With r2SCAN on HSE06 geometries, we obtain for Mn on In's site in bixbyite In2O3 (Ia-3) (charge 0, spin 2, on the In site with 6 O at a mean 2.19 Å, about C2 symmetry) a total net spin on indium atoms of 0.04 electrons, a total net spin on manganese atoms of 3.82 electrons and a total net spin on oxygen atoms of 0.14 electrons.
With PBEsol on HSE06 geometries, we obtain for an indium vacancy (V$_{In}$) in indium phosphide (InP) (charge -1, spin 1, about C2v symmetry) (remark: a lower, rearranged state exists; the ground state is unsure) a total net spin on indium atoms of 0.13 electrons and a total net spin on phosphorus atoms of 1.87 electrons.